formula, space group, case, functional, remark, result
amorphous SiO2 with 4.1 OH per nm², -, "band of the antisymmetric C-H stretch of CH2 bonded to C and N (mixed with the symmetric C-H stretch of CH3 bonded to C; 2 modes per cell) at the reacting site after the step O-H* + O-Hf(NEtMe)3* → (O)2Hf(NEtMe)2* + HNEtMe (earlier: Hf(NEtMe)4 binds at O-H and loses NEtMe as HNEtMe), 1.5 nm² cell", rev-vdW-DF2, "such values missed their lab check in r2SCAN+rVV10; one small patch, and a learned potential made the glass; the product may have lower forms", intensity-weighted ⟨ν̃_harm⟩ 2941 cm⁻¹
gas-phase dissociation ZrCl3(dmp) → ZrCl2(dmp) + Cl, -, dmp: 3-dimethylaminopropyl, ωB97M-V//ωB97X-D3(BJ), not checked against measurements, dissociation energy at 0 K 4.90 eV
interstitial H in a stack of amorphous HfO2 sandwiched between TaN(001) electrodes, -, "interface 1, 2.1 Å from the electrode's surface plane, 8.0×10¹³ /cm²", LAK, one site in one model; not checked against measurements, "defect formation energy at the electrode Fermi level, referenced to H2 molecules -0.65 eV"
gas-phase dissociative ionization e⁻ + GeMe3 → GeMe2⁺ + CH3 + 2 e⁻, -, -, CCSD(T)//ωB97X-D3(BJ), not checked against measurements, 0 K thermochemical threshold energy 10.01 eV
wurtzite BeO, P63mc, "Sb on Be's site, charge +1", r²SCAN, -, Sb off-site displacement Δr 0.03 Å
α-alumina, -, "silver on the aluminum site, lowest formation energy configuration for each q", HSE, not checked against measurements, defect relaxation volume for q = 0 9.1 Å3
amorphous In-Ga oxide (In:Ga = 3:1), -, "O atom (bonded to 3 In and 1 Ga; to 2 In and 1 Ga without the defect; 3.61 Å from the defect) at interstitial H (charge -1; as H on metal; nearest metals In at 1.7 Å, Ga at 2.3 Å, In at 3.0 Å, Ga at 3.2 Å and Ga at 3.2 Å)", LAK on r²SCAN geometries, such values missed their lab check; a learned potential made the glass; the structure isn't a minimum in HSE06; usually not the lowest form at this charge; includes a lasting rearrangement of the glass, NQCC C_Q for ¹⁷O -2.89 MHz
polar orthorhombic Pca2₁ Hf0.5Zr0.5O2 with an O vacancy at the 180° domain wall on (110), -, "with the tetragonal pattern reversed and the polar layers in register, cations ordered in planes that alternate along c, charge +2, defect at (0.25, 0.25, 0.25) of the non-polar parent's cell, 4-fold O site, one defect per 74 Å² of wall, wall moving with oxygen crossing the cation plane", LDA on r²SCAN+rVV10 geometries, not checked against measurements; depends on the cell's width, activation energy for motion of an equal area of pristine domain wall 0.257 eV
an isolated pair of neutral B and Fe atoms, -, "lowest electronic state found, spin-unrestricted", scalar-relativistic r²SCAN, -, difference between the numbers of majority- and minority-spin electrons at 0.35 Å 1; difference between the numbers of majority- and minority-spin electrons at 0.4 Å 1; difference between the numbers of majority- and minority-spin electrons at 0.45 Å 1; difference between the numbers of majority- and minority-spin electrons at 0.5 Å 1; difference between the numbers of majority- and minority-spin electrons at 0.6 Å 1; difference between the numbers of majority- and minority-spin electrons at 0.7 Å 1
gaseous Nb(NtBu)(OH)2, -, name: (tert-butylimido)dihydroxoniobium, ωB97M-V//ωB97X-D3(BJ), not checked against measurements, vertical ionization potential 7.15 eV; AIE 6.79 eV; vertical electron affinity 0.61 eV; adiabatic electron affinity (AEA) 0.77 eV; vertical detachment energy of the anion 0.82 eV
the gas-phase dissociation SiCl4(PMe3)⁺ (in loosely held pieces) → SiCl3(PMe3) + Cl⁺, -, -, ωB97M-V//ωB97X-D3(BJ), not checked against measurements, ΔE_diss(0 K) 9.63 eV
a 4-atom Rh cluster on bare ZrN(100), -, "lowest form found, unreacted with the surface", GGA-PBEsol, the same calculation in r2SCAN+rVV10 missed its lab check, energy released per atom when isolated adatoms aggregate into the cluster (positive if exothermic) 0.45 eV; E_detach (one atom to an isolated adatom) 0.60 eV; energy per atom relative to the bulk metal 0.99 eV; average energy per atom needed to remove all atoms of the cluster from the surface to vacuum as free atoms 5.68 eV; ΔE of fission into supported clusters of size 2 and 2 0.50 eV
diamond (carbon), -, "chlorine at a substitutional site, charge 0, spin 3/2, about C2v symmetry, nucleus: C with 4 C at 1.52 to 1.55 Å, 2.3 Å from the atom with the most spin, mean of 2 alike", DD-PBE0 on HSE06 geometries, the ground state is unsure, isotropic ¹³C hyperfine coupling constant 9.07 MHz; ¹³C anisotropic hyperfine parameter b (A∥ = a + 2b) 0.77 MHz; Voronoi atomic spin population ρ 0.022 electrons
AbC AcB-stacked antiparallel bilayer ZrSe2, -, "+2% equibiaxial strain, bottom-up stacking notation, uppercase anions", optB86b-vdW, not checked against measurements, electrostatic potential step Δφ across the slab (vacuum above minus below) 69.7 mV; interlayer shear mode frequency in the rigid-layer approximation 13.5 cm⁻¹; interlayer breathing mode of rigid layers 31.6 cm⁻¹; average electrostatic potential at the top-layer atoms relative to the bottom-layer atoms 59.1 mV
the gas-phase dissociative electron attachment e⁻ + HNEt2 → CH3CH2NHCH2CH2⁻ + H, -, parent molecule: diethylamine, PBE0-D3(BJ)//ωB97X-D3(BJ), not checked against measurements, 0 K thermochemical threshold energy 4.04 eV
D022 Al3Ti, I4/mmm, "(110) top surface, current along [1-11], single crystal with fully diffuse surfaces, D022 structure", r²SCAN + a Boltzmann size-effect model, not checked against measurements; its bulk resistivity comes from a calculation that missed its lab check, square-wire resistivity at 295 K and 5 nm linewidth 38.3 μΩ·cm; square-wire resistivity at 295 K and 10 nm linewidth 24.0 μΩ·cm; square-wire resistivity at 295 K and 20 nm linewidth 16.7 μΩ·cm
amorphous HfO2 slab terminated by 6.7 F per nm², -, "reaction MoF6 → MoF5* + F* (with one of the surface's O pulled off it and onto the Mo in the product's settled form), 1.19 nm² surface unit cell, gas-phase pressure of 10 Pa", transition-state theory on optB88-vdW//r²SCAN+rVV10, "r2SCAN+rVV10 missed its lab check on sticking probabilities; includes a rearrangement of the surface; one patch of a glass that a learned potential made; the product can fall back, so it assumes a further step that takes 1 s; the slab has a lower form", "log10 of net reaction events per site per second at 150 °C, disregarding competing reactions 4.2; log10 of net reaction events per site per second at 250 °C, disregarding competing reactions 4.2; log10 of net reaction events per site per second at 350 °C, disregarding competing reactions 3.6; log10 of net reaction events per site per second at 450 °C, disregarding competing reactions 1.5"
an adatom of Au on free-standing monolayer 1T-SnS2, -, -, dielectric-dependent range-separated hybrid r²SCAN, the defect holds the carrier little better than the perfect sheet does; such values missed their lab check, (2+/+) level relative to the valence band maximum -0.13 eV; (2+/+) level's depth below the conduction band minimum 3.71 eV; defect level ε(+2/+1) with respect to the vacuum level -8.15 eV
"thermal ALD Ir on Ir(111) (precursor: IrCp(CO)2, reactant: H2O2)", -, "doses: 10 Pa for 2 s then 100 Pa for 10 s, with 5 s purges", a mean-field microkinetic model on r²SCAN+rVV10//rev-vdW-DF2 (worse than guessing on published processes), "this model missed its lab check; the precursor already loosens a ligand as it lands; the model has no sink for the precursor's carbon, so any that stays limits growth", T_min of the ALD window (scan range 50–400 °C) 300 °C
"Mg–Cu pair (neutral atoms, isolated)", -, "lowest-energy state found, with respect to the isolated atoms", scalar-relativistic Hartree-Fock, not checked against measurements, interatomic potential energy U(r) at r = 1.6 Å 5.200 eV; interatomic potential energy U(r) at r = 1.8 Å 2.592 eV; interatomic potential energy U(r) at r = 2 Å 1.239 eV; interatomic potential energy U(r) at r = 2.2 Å 0.548 eV
low-density amorphous InGaZnO4 (4.75 g/cm³), -, "O atom (bonded to 1 In, 1 Ga and 1 Zn; 2.41 Å from the defect) at an O vacancy (charge +2; the missing O was bonded to 1 In and 2 Ga; nearest metals Ga at 1.9 Å, Ga at 2.0 Å, In at 2.4 Å, Ga at 3.3 Å and Ga at 3.5 Å)", r²SCAN, such values missed their lab check; a learned potential made the glass, NQCC C_Q for ¹⁷O 4.21 MHz; EFG asymmetry parameter η 0.19
the gas-phase dissociative electron attachment e⁻ + NiO2 → NiO + O⁻, -, -, r²SCAN-D4//ωB97X-D3(BJ), not checked against measurements; a ground state's spin is unsure, 0 K thermochemical threshold energy 1.70 eV
Si-terminated bare CoSi2(111) surface (outermost trilayer Si-Co-Si), -, "Si atom (in H7NSi3; bonded to 3 H and N) of reacted trisilylamine (split into H7NSi3 (on Co and Si), H (on Co) and H (on Co and Si)), coverage 0.91 × 10¹⁴ cm⁻²", PBEsol ΔSCF on r²SCAN+rVV10 geometries, "its lab check passed, but had no case like this; other products may be lower", BE(Si 2p3/2) relative to the Fermi edge with single-line experimental calibration 101.00 eV; silicon 2p3/2 core-electron binding energy shift (ΔCEBE) from the same level in the substrate 1.42 eV
HZO, #7, "vacant zirconium site, net spin moment: 1 μB for charge -3, 0 μB for charge -4, metastable defect configuration for charge -4", HISS, one charge is never the lowest (negative U); such values missed their lab check, full width at half maximum of the emission band at 0 K for electron capture at charge -3 0.62 eV
AlH2(iPr-amd) adsorbed on Cu(111), -, "iPr-amd: N,N'-diisopropylacetamidinate", optB88-vdW//rev-vdW-DF2, "the same calculation in rev-vdW-DF2 missed its lab check on binding energies; some starts fell apart, so it may be short-lived", "ΔG_ads (harmonic approximation, 200 °C, 10 Pa) -0.41 eV; ΔG_ads (harmonic approximation, 300 °C, 10 Pa) -0.13 eV; ΔG_ads (harmonic approximation, 400 °C, 10 Pa) 0.15 eV"
amorphous Si3N4 with 4.3 NH2 and 4.3 NH per nm², -, "reaction NH2* + FC6H4NH2 → C6H5FN* + NH3, 1.16 nm² cell, gas at 10 Pa", transition-state theory on r²SCAN+rVV10, this method missed its lab check on sticking probabilities; its edge-sharing tetrahedra may be unusually reactive; one patch of a glass that a learned potential made; the adsorbed and transition states count from slightly different forms of the surface; the slab has a lower form; with estimated vibrations, k_B T² d ln k/dT for the reaction from the adsorbed state at 250 °C 1.77 eV; base-10 logarithm of the Arrhenius A factor for reaction from the adsorbed precursor state in s⁻¹ at 250 °C 11.9; log10(k/s⁻¹) from the adsorbed state at 250 °C -5.1
a-SiC:H with 42 at.% H (modeled as Si40C44H60), -, "one H2O molecule, bottleneck geometry for a single cell: centre to nearest atom of the empty glass 1.59 Å, shortest guest–glass separation H···H 1.77 Å", transition-state theory on r²SCAN+rVV10, not checked against measurements; the glass is a bond-switching model; what the saddle joins is unconfirmed; the barrier is only a lower bound for its path; a lower path may be missing; uncertain by an order of magnitude or more; a real film may be far more permeable, common logarithm of that cell's permeation coefficient in mol/(m s Pa) for a dilute gas at 200 °C -19.8; common logarithm of that cell's permeation coefficient in mol/(m s Pa) for a dilute gas at 400 °C -18.3
diamond-cubic germanium, -, "complex of sulfur at a substitutional site and an oxygen interstitial, at the measured lattice, charge 0, C1 symmetry, local vibrational mode: the 2nd highest of 4", HSE, -, "harmonic vibrational frequency (64-site supercell, single k-point) 453 cm⁻¹"
"amorphous Si28B6P4O75 (BPSG, 3 B : 2 P : 14 Si)", -, "one Cl2 molecule, lowest-energy interstitial site of one cell, centre 2.91 Å from the nearest pristine host atom, shortest contact with the host Cl···O 2.66 Å, static configuration", r²SCAN+rVV10, the glass is a bond-switching model, total Bader charge of the molecule -0.02 e; molecular bond distance d_mol 1.990 Å; maximum atomic displacement of the glass 0.15 Å; distortion energy of the glass matrix 0.06 eV
gas-phase ion-pair formation e⁻ + TaMeCl3 → TaMeCl2⁺ + Cl⁻ + e⁻, -, -, r²SCAN-D4//ωB97X-D3(BJ), not checked against measurements, 0 K thermochemical threshold energy 8.16 eV
beta-Ga2O3, C2/m, "Cr on Ga's site, charge 0, spin 3/2, on the Ga site with 6 O at a mean 2.00 Å, about Cs symmetry, nucleus: Ga with 4 O at 1.83 to 1.87 Å, 3.35 Å from the atom with the most spin, mean of 2 alike", PBEsol on HSE06 geometries, -, ⁶⁹Ga quadrupolar coupling constant C_Q 14.9 MHz; Voronoi atomic spin population ρ 0.004 electrons
Si–O bond cleavage in Si(OSiH3)F2-OSiH3 (a cluster model of SiO2) by H3PO4 together with H3O⁺ in aqueous solution, -, "extra explicit H2O: 3, etchant: 1 mol/L, preassociated, mechanism: associative", LC-ωPBE-D3(BJ)/SMD//B3LYP-D4, this method missed its lab check, "effective activation Gibbs energy at 25 °C (maximum rise above the lowest preceding minimum, reactants included) 61.5 kJ/mol; per-bond log10 TST rate (rate in s⁻¹) for 1 M preassociated etchant at T = 25 °C 2.0"